r2SCAN, for the best-conducting or the mean polarisation gives Sc7Ti2TaN10 in P-1 a first plasmon energy E$_{p}$ (best-conducting or mean polarisation) of 1.98 eV. r2SCAN predicts that ZnRh$_{2}$Se$_{4}$ in Fd-3m, #227 has a magnetic moment of 0.00 Bohr magnetons per atom.